Computed values

Q: What does r2SCAN on r2SCAN+rVV10 geometries give for the reaction Si-O + HCl → Si-Cl + H-O of one molecule with one Si-O bond in a-La2Si2O7 (at one 1.69 Å bond picked as typical, with the attacked Si bonded to 4 O, and the leaving O to 2 Si and 1 La at angles of 90° and 135° to the bond) (remark: the same calculation in r2SCAN+rVV10 missed its lab check on reaction energies; a learned potential made the glass; other bonds change too; the search is unsure in glasses with a metal; includes a lasting rearrangement of the glass)?
A: The energy change on reaction, starting from the free gas and the gas-free glass (negative when favoured) is 3.03 eV.

Q: What does r2SCAN+rVV10 give for SF6 adsorbed on bare Al(111) (coverage 0.91 per nm², reacted: split into SF3 (unbound) and 3 × F (on Al), 3 S-F bonds opened) (remark: this method missed its lab check; other products may be lower)?
A: The E_ads for reactive adsorption from the gas phase (negative if exothermic) is -4.76 eV.